- ScHfN2 [R-3m, rhombohedral]: r2SCAN with the coupling to phonons linear specific heat coefficient at the r2SCAN level 2.94 mJ/(mol K²)
- Y2Pt3Ge5 [Cmc2_1, orthorhombic]: r2SCAN with the coupling to phonons linear specific heat coefficient at the r2SCAN level 8.77 mJ/(mol K²)
- BaZn [Pnma, orthorhombic]: r2SCAN with the coupling to phonons linear specific heat coefficient at the r2SCAN level 7.25 mJ/(mol K²)
- Sc6GeS3 [C2/m, monoclinic]: r2SCAN with the coupling to phonons linear specific heat coefficient at the r2SCAN level 20.28 mJ/(mol K²)
- SrIn5 [P6/mmm, hexagonal]: r2SCAN with the coupling to phonons linear specific heat coefficient at the r2SCAN level 13.89 mJ/(mol K²)
- Ti3C2N [Immm, orthorhombic]: r2SCAN with the coupling to phonons linear specific heat coefficient at the r2SCAN level 4.84 mJ/(mol K²)
- L12 ScIn3: r2SCAN with the coupling to phonons linear specific heat coefficient at the r2SCAN level 7.95 mJ/(mol K²)
- ScZr4N4 [C2/m, monoclinic]: r2SCAN with the coupling to phonons linear specific heat coefficient at the r2SCAN level 14.72 mJ/(mol K²)